First-principles data

orthorhombic Ba₄Nb₁₄O₂₃ [Cmmm, orthorhombic], neutral vacant Nb site, site 4j at 0 0.1 0.5, Nb-rich
functional: r2SCAN
formation energy: 2.37 eV

orthorhombic Ba₂LaAlTe₅(010) surface [Cmc2₁, orthorhombic], terminated by LaTe over Te
functional: r2SCAN+rVV10
theoretical gap at face: 1.03 eV

orthorhombic Ba₄InIrO₈(111) surface [Cmmm, orthorhombic], terminated by O over 2 Ba, from the bulk band edges
functional: r2SCAN
electron affinity: 2.22 eV

Ta₂V₀.₆₆₇Mg₀.₃₃₃O₆ [P4₂/mnm, tetragonal], substitutionally disordered alloy
functional: r2SCAN+U
mixing energy: 0.1 meV/atom
interaction parameter: 0.005 eV per shared site
net spin moment: 0.00 μB/atom
density: 8.00 g/cm³
volume above Vegard's law: 0.0 %

tetragonal BeZnSi₂As₄(001) surface [I4̄, tetragonal], terminated by half a plane of As over ZnSi, from the bulk band edges
functional: r2SCAN
electron affinity: 4.04 eV

3C-SiC, F substituting for C
functional: HSE06
remark: further charges may be stable
transition level above valence band (+3/+2): 1.10 eV
transition level below conduction band (+3/+2): 1.13 eV
transition level above valence band (+2/+1): 1.57 eV
transition level below conduction band (+2/+1): 0.66 eV
transition level below conduction band (+1/0): 0.04 eV

La3Ni3RhGe4 [Immm], random alloy
functional: r2SCAN
mean nearest neighbour distances (Ni–Ge): 2.40 Å
mean nearest neighbour distances (Rh–Ge): 2.50 Å

hexagonal Sc₃Mg₃Rh₂(112̄0) surface [P6̄2m, hexagonal], terminated by half a plane of Sc over Sc and, on the other side, terminated by half a plane of Sc over Mg
functional: r2SCAN
mean surface energy: 1.29 J/m²
mean tensile surface stress averaged over directions: 0.4 N/m

monoclinic Rh₃Te₄(001) surface [C2/m, monoclinic], terminated by Rh over Te
functional: r2SCAN
work function: 4.25 eV

NaCuZrS3 [Cmcm], Nb on Zr's site
functional: r2SCAN with HSE06 band edges
transition level above valence band (+1/0): 0.80 eV
transition level below conduction band (+1/0): 0.60 eV

tetragonal Lu₂Ge₂O₇, neutral vacant Lu site, Lu-rich
functional: r2SCAN
unrelaxed formation energy: 16.78 eV
change of net moment: 1 μB

delafossite AgInO₂ [R3̄m, rhombohedral], Ni substituting for In
functional: HSE06
transition level above valence band (+1/0): 0.10 eV
transition level below conduction band (+1/0): 1.52 eV
transition level above valence band (0/-1): 0.66 eV
transition level below conduction band (0/-1): 0.96 eV